Computed values

Calculations on the reaction Zn* + F* + H2(g) → ZnH* + HF(g) at a top Zn atom (originally bonded to 4 F and 1 O) on fluorinated wurtzite ZnO(10-10), with 11.9 F per nm² (1.34 nm² cell) with RPBE//r2SCAN+rVV10 (remark: not checked against measurements; a state may be metastable; the surface is metastable, as it has a lower form) yield a reaction energy of the ligand uptake step of 0.73 eV.
Calculations on the reaction Al* + F* + Si(CH3)3(OCH3)(g) → Al(OCH3)* + SiF(CH3)3(g) at a top Al atom (originally bonded to 3 O and 3 F) on surface-fluorinated α-Al2O3(0001), 15.3 F nm⁻² (1.37 nm² cell) with r2SCAN+rVV10 (remark: not checked against measurements) yield a reaction energy of the ligand uptake step of -0.38 eV.
Calculations on the reaction Ti(Me2amd)* + H(Me2amd)(g) → Ti(Me2amd)2* + H* (on O) (Me2amd = N,N'-dimethylacetamidinate) at a top Ti atom (originally bonded to 5 O) on bare anatase TiO2(101) (1.55 nm² cell) with HSE06-D3(BJ)//r2SCAN+rVV10 (remark: not checked against measurements; a state may be metastable) yield a reaction energy of the ligand uptake step of -0.50 eV.
Calculations on the reaction Al* + F* + HBr(g) → AlBr* + HF(g) at the added Al atom (originally bonded to 5 F) on defective α-AlF3(01-12) surface with one AlF3 added as an ad-unit (1.92 nm² cell) with ωB97M-V//r2SCAN+rVV10 (remark: not checked against measurements) yield a reaction energy of the ligand uptake step of 0.32 eV.